First-principles data

gas-phase dissociative electron attachment e⁻ + BH2Me → BH2⁻ + CH3 by ωB97M-V//ωB97X-D3(BJ) (remark: not checked against measurements; a ground state's spin is unsure) → thermochemical threshold energy at 0 K 4.30 eV